LAK on r2SCAN geometries predicts that a Zn atom (bonded to 4 O; to 5 O without the defect; 2.20 Å from the defect) at an O vacancy (charge 0; the missing O was bonded to 1 Ga and 2 Zn; nearest metals Ga at 1.5 Å, Zn at 1.5 Å, Zn at 2.2 Å, Ga at 3.2 Å and Ga at 3.6 Å) in am-InGaZnO4 (remark: such values missed their lab check; a learned potential made the glass) has a quadrupole coupling C_Q of ⁶⁷Zn of 13.4 MHz.